{"compound": "AlB2-type titanium diboride", "system": "isolated Al impurity", "method": "r2SCAN", "remark": "it replaces Ti", "dissolution enthalpy under solute-saturated conditions [eV]": 0.28, "relaxation volume ΔV_rel [Å³ per solute atom]": -0.7, "maximum binding energy between the solute and a neighbouring vacancy [eV]": 0.10}
{"compound": "tetragonal EuZn₂Ge₂", "space_group": "P4/nmm", "system": "isolated Ga impurity", "method": "r2SCAN", "remark": "it replaces Ge", "dissolution enthalpy under solute-saturated conditions [eV]": -0.12, "relaxation volume ΔV_rel [Å³ per solute atom]": -2.2}
{"compound": "cubic Tb₄Sb₃", "space_group": "I4̄3d", "system": "isolated Cu impurity", "method": "r²SCAN+rVV10", "remark": "it replaces Sb", "dissolution enthalpy under solute-saturated conditions [eV]": 0.55, "relaxation volume ΔV_rel [Å³ per solute atom]": -7.0}
{"compound": "hexagonal MoRu₃", "space_group": "P6̄m2", "system": "isolated Sr impurity", "method": "r2SCAN", "remark": "it replaces Ru", "dissolution enthalpy under solute-saturated conditions [eV]": 3.81, "relaxation volume ΔV_rel [Å³ per solute atom]": 11.8}
{"compound": "tetragonal niobium arsenide", "space_group": "I4₁md", "system": "isolated Ba impurity", "method": "r2SCAN", "remark": "it replaces Nb", "dissolution enthalpy under solute-saturated conditions [eV]": 5.65, "relaxation volume ΔV_rel [Å³ per solute atom]": 24.6}
{"compound": "tetragonal NiRhP", "space_group": "P4/nmm", "system": "isolated Sn impurity", "method": "r2SCAN", "remark": "it replaces P", "dissolution enthalpy under solute-saturated conditions [eV]": 0.98, "relaxation volume ΔV_rel [Å³ per solute atom]": 10.5}
{"compound": "NbN", "space_group": "Fm-3m", "system": "dilute Sn solute", "method": "r2SCAN", "remark": "it replaces Nb", "dissolution enthalpy under solute-saturated conditions [eV]": 3.30, "relaxation volume ΔV_rel [Å³ per solute atom]": 8.4}
{"compound": "orthorhombic platinum digermanide", "space_group": "Pnnm", "system": "isolated Si impurity", "method": "r2SCAN", "remark": "it replaces Ge", "dissolution enthalpy under solute-saturated conditions [eV]": 0.24, "relaxation volume ΔV_rel [Å³ per solute atom]": -2.3}
{"compound": "lautite (CuAsS)", "system": "dilute N at the S position (N_S)", "method": "r2SCAN", "dissolution enthalpy under solute-saturated conditions [eV]": 1.24, "relaxation volume ΔV_rel [Å³ per solute atom]": -16.1}
{"compound": "orthorhombic tungsten ditelluride", "system": "isolated Fe impurity", "method": "r²SCAN+rVV10", "remark": "it replaces W", "dissolution enthalpy under solute-saturated conditions [eV]": 0.61, "relaxation volume ΔV_rel [Å³ per solute atom]": -0.2, "solute magnetic moment [μB]": 2.2}
{"compound": "hexagonal Ti₅NiSb₃", "space_group": "P6₃/mcm", "system": "isolated Cu impurity", "method": "r2SCAN", "remark": "it replaces Ni", "dissolution enthalpy under solute-saturated conditions [eV]": 0.01, "relaxation volume ΔV_rel [Å³ per solute atom]": 1.5}
{"compound": "monoclinic Ni₃PdSi₄", "space_group": "P2₁/m", "system": "isolated Mg impurity", "method": "r2SCAN", "remark": "it replaces Si", "dissolution enthalpy under solute-saturated conditions [eV]": 0.64, "relaxation volume ΔV_rel [Å³ per solute atom]": 3.6}